| Formula | Symmetry | Method | Result |
|---|---|---|---|
| Tl3CeBr2Cl6 | P2/m | r2SCAN+rVV10 | first-neighbor distance r(Tl–Br) 2.53 Å; first-neighbor distance r(Ce–Cl) 2.59 Å; first-neighbor distance r(Tl–Cl) 2.83 Å |
| monoclinic Cr-Fe-Rh compound Cr₃FeRh₆ | P2₁/m | r2SCAN | first-neighbor distance r(Fe–Rh) 2.59 Å; first-neighbor distance r(Cr–Rh) 2.61 Å; minimum Rh–Rh interatomic distance 2.64 Å |
| monoclinic Fe-Pt-In compound Fe₂Pt₈In | C2/m | r2SCAN | first-neighbor distance r(Fe–Pt) 2.65 Å; first-neighbor distance r(Pt–In) 2.75 Å |
| orthorhombic Fe-Ru-Ir compound Fe₃RuIr₄ | Pmma | r2SCAN | first-neighbor distance r(Fe–Ir) 2.62 Å; first-neighbor distance r(Ru–Ir) 2.65 Å |
| Ca3Ag2Sn2P4 | P-3m1 | r2SCAN+rVV10 | first-neighbor distance r(Ag–P) 2.42 Å; first-neighbor distance r(Sn–P) 2.77 Å; first-neighbor distance r(Ca–P) 2.97 Å |
| tetragonal PN₄H₈At | P4/nbm | r2SCAN+rVV10 | first-neighbor distance r(N–H) 1.01 Å; first-neighbor distance r(P–N) 1.62 Å; first-neighbor distance r(H–At) 2.81 Å |
| orthorhombic hafnium tantalum nitride (Hf₃TaN₂) | Cmcm | r2SCAN | first-neighbor distance r(Ta–N) 2.14 Å; first-neighbor distance r(Hf–N) 2.20 Å |
| tetragonal Ti-V-Mo compound TiV₄Mo₅ | P4/mmm | r2SCAN | first-neighbor distance r(V–Mo) 2.63 Å; first-neighbor distance r(Ti–Mo) 2.73 Å |